First-principles data

hexagonal Sc3CoGa3Sn2 in P-62m; PBEsol; heat of formation: -0.60 eV/atom
orthorhombic BaCaSn in Pnma, (001) slab, 14.3 Å thin film; HSE06; ionization energy: 2.55 eV
monoclinic Ba2Pt2Ga2SnPbGe2 in C2; PET-OMAD-S (machine-learned potential); heat of formation: -0.63 eV/atom
tetragonal FeRh2Ge in I4/mmm, (100) slab, 7.9 Å thin film; LDA (remark: doubtful: it includes the strain energy of another functional's geometry); surface energy γ: 2.29 J m-2
TeS2 in C2; HSE06+D3; cell volume per atom: 29.5 A^3/atom
rhombohedral Ti3VCN3 in R3m, (11-20) slab, 7.4 Å thin film; r2SCAN; E_vac − E_F: 3.27 eV
Pb6S2TeSe3 in Cm; PBEsol; Te–neighbour distance averaged over the 6 closest atoms: 3.165 Å; Se–neighbour distance averaged over the 6 closest atoms: 3.058 Å
cubic TiRuIrAl in F-43m, (110) slab, 6.4 Å thin film; LDA; calculated bandgap energy: 0.00 eV